Simulation summary

With PBEsol, we obtain for Cu2GaBS4 (I-4) (remark: without LO-TO splitting) an ω_max(Γ) of 611 cm^-1.
Calculations on CsNaPH (P3m1) (pressurized to 2 GPa) with SG4 yield an average volume per atom of 23.6 A^3/atom.
With r2SCAN, we obtain for Ba2SrB2O6 (R-3m) an average volume per atom of 15.0 A^3/atom.
Calculations on Ga2AlP2N (Cm) with TASK yield an average electron effective mass of 0.20 m₀.
Calculations on Li2H6PtO6 (P-3) with rVV10 yield an average volume per atom of 7.6 A^3/atom.
With HISS, we obtain for ZrTaAu8 (Cmmm) a near-Fermi-level density of states (DOS, window half-width ≈ 0.2 eV) of 0.369 states/eV per atom.
Calculations on Sr2YAgF8 (I4/mmm) with HSE06 yield a calculated smallest valence-to-conduction band gap at the same k-point of 5.433 eV.
Calculations on ZnCo3Al2 (P4/mmm) with HSE06 yield a near-Fermi-level density of states (DOS, window half-width ≈ 0.2 eV) of 0.205 states/eV per atom.